DFT (r2SCAN) predicts that Al2B4N3P3 (C222, #21) has a length of lattice vector a of 4.509 angstrom, a cell parameter along the b axis of 13.44 angstrom and a unit-cell parameter c of 4.053 angstrom.
DFT-PBEsol gives S at the Br position (next to 2 Th) in a sheet of ThSrBr6 (1 in every 24 substituted) (remark: doubtful) a valence band maximum below the vacuum level of 6.6 eV.
TASK predicts that a (0001) film of MgGa2 (about 10 Å thick, with Sn for the outermost Ga) has a density of states within about 0.2 eV of the Fermi energy of 0.244 states/eV per atom.
DFT (r2SCAN) gives GaMn4Ti (F-43m, #216) a density of states within about 0.4 eV of the Fermi energy of 1.175 states/eV per atom.
r2SCAN+SOC gives AlZr6O(11-20) (R-3, #148) (slab thickness = 12.5 Å) (remark: doubtful: it includes the strain energy of another functional's geometry) a surface energy per unit area of 2.0 J/m2.
SevenNet-0 (machine-learned potential) predicts that Cu at the Ni position (site 1 of 4) in Ni8Sc3Mg (Cm, #8) (1 in every 24 substituted) has a substitutional energy of 0.2 eV.
HSEsol gives ordered Hf0.5Ti0.5Ge2(110) (C2/m, #12) (slab thickness = 8.9 Å) (remark: doubtful: it includes the strain energy of another functional's geometry) a surface energy per unit area of 1.4 J/m2.
DFT-PBEsol gives a film with its surfaces parallel to the (110) planes of Pt2ZrSr (about 10 Å thick, orientation given in the ordered crystal's axes, with calcium in place of the outermost strontium) a nearest-neighbor distance averaged over all atoms of 2.788 angstrom, a distance between the outermost atomic planes of 7.504 angstrom and a nearest-neighbour distance from a substitution site to the rest of the slab of 3.295 angstrom.
PET-MAD-S 1.6 (machine-learned potential) gives Hf at the Nb position in Al2NbTi3C2 (P3m1, #156) (1 in every 4 substituted) a substitutional energy of -0.1 eV.
DFT (r2SCAN) predicts that Au substituting for Si (next to 4 Si and 4 Zr) in ZrSi2 (C2/c) (1 in 20) has a density of states within about 0.4 eV of the Fermi energy of 0.230 states/eV per atom.
DFT (r2SCAN) predicts that SnTe3(001) (P4/nmm, #129) (slab thickness = 12.9 Å) (remark: doubtful) has a density of states within about 0.2 eV of the Fermi energy of 0.466 states/eV per atom.
optB86b-vdW predicts that Ni3MnTe4 (P-43m, #215) (remark: not the ground state) has a density of states within about 0.4 eV of the Fermi energy of 0.856 states/eV per atom, a spin polarization P close to the Fermi level of 4.57 % and a highest spin magnetic moment among all atomic sites of 2.641 Bohr magnetons.
DFT (r2SCAN) predicts that Ga4Al2N3As3 (R3) has a density of states within about 0.4 eV of the Fermi energy of 0.116 states/eV per atom.
r2SCAN+SOC predicts that Ag8Rh(001) (I4/mmm, #139) (slab thickness = 8.1 Å) (remark: doubtful: it includes the strain energy of another functional's geometry) has a surface energy per unit area of 1.1 J/m2.
GAM predicts that MnTlAsI6(11-20) (P312, #149) (slab thickness = 3.7 Å) has a highest spin magnetic moment among all atomic sites of 4.391 Bohr magnetons.
SevenNet-l3i5 (machine-learned potential) gives a neutral Pt vacancy (site 5 of 5) in MoCoPt14 (P4/mmm) (32-atom cell, from the pure elements) a formation enthalpy of 1.1 eV.
DFT (r2SCAN) gives Ta2NbV3N6 (P-6) a density of states within about 0.4 eV of the Fermi energy of 0.243 states/eV per atom.
DFT-PBEsol gives ordered CaMg5Al0.5InGa0.5 (C2, #5) (remark: doubtful: the cell and its end members may not have kept one structure) an E_mix (ref. CaMg5InGa and CaMg5AlIn, both C2/c) of -0.221 meV per atom.
optB88-vdW predicts that a neutral vacancy on the Sb sublattice (3-fold site) in Sb3Se2 (R-3m, #166) (supercell size: 35 atoms) has a density of states within about 0.4 eV of the Fermi energy of 0.425 states/eV per atom.
hybrid DFT (HSE06) gives a neutral vacancy on the O sublattice (next to 1 Nb and 1 Ta) in ordered SrTa0.5Nb0.5O3 (P4/mmm, #123) (supercell size: 30 atoms) a density of states within about 0.4 eV of the Fermi energy of 0.193 states/eV per atom.
DFT-PBEsol predicts that Rb4FrH5(100) (Immm, #71) (slab thickness = 8.5 Å) has a surface energy per unit area of 0.2 J/m2.
DFT-PBEsol gives a neutral Zr antisite on the Ge site in Zr5Ge3N (P63/mcm, #193) (36-atom cell, chemical potentials of the pure elements) a formation enthalpy of 3.6 eV.
DFT-PBEsol gives hafnium monoboride(001) (Cmcm, #63) (slab thickness = 11.2 Å) a work function of 3.4 eV.
DFT-PBEsol gives Cu at the Mg position (11-fold site) in Sn2Pt2Mg3 (P63/mmc, #194) (1 in every 18 substituted) a substitutional energy of 0.5 eV.
hybrid DFT (HSE06) gives the (10-10) surface of Sc2SiTe (R-3m) (6.8 Å film) a computed E_gap of 0.0 eV.
DFT-PBEsol gives a (001) film of MgZnO2 (about 12 Å thick ({110} on the underlying cubic axes), with Cu for the outermost Zn) a nearest-neighbor distance averaged over all atoms of 2.054 angstrom, a distance between the outermost atomic planes of 10.26 angstrom and a nearest-neighbour distance from a substitution site to the rest of the slab of 2.031 angstrom.
DFT-PBEsol predicts that a film with its surfaces parallel to the (100) planes of Ta4N5 (about 14 Å thick, with oxygen in place of the outermost nitrogen) has a work function of 3.1 eV.
DFT-PBEsol gives zinc-blende cadmium(II) selenide(110) (slab thickness = 6.5 Å) a surface energy per unit area of 0.4 J/m2.
rMS-RPBEl gives IrMnTaTi(110) (F-43m, #216) (slab thickness = 8.7 Å) (remark: doubtful) a spin polarization P close to the Fermi level of -15.67 % and a highest spin magnetic moment among all atomic sites of 0.870 Bohr magnetons.
DFT-PBEsol gives a neutral vacancy on the Te sublattice (site 1 of 4) in Cd2MgSeTe2 (P3m1, #156) (36-atom cell, chemical potentials of the pure elements) a formation enthalpy of 2.9 eV.
DFT-PBEsol gives a neutral Pt antisite on the Mn site in Ni5Pt2Mn (Pmmm, #47) (supercell size: 32 atoms) a density of states within about 0.4 eV of the Fermi energy of 1.475 states/eV per atom, a spin polarization P close to the Fermi level of -22.12 %, a net magnetic moment of the simulation cell (spin only) of 22.8 Bohr magnetons and a highest spin magnetic moment among all atomic sites of 3.283 Bohr magnetons.
DFT (r2SCAN) predicts that Re at the Nb position in lithium niobite (LiNbO2) (1 in every 8 substituted) has a net magnetic moment of the simulation cell (spin only) of 2 Bohr magnetons and a highest spin magnetic moment among all atomic sites of 0.648 Bohr magnetons.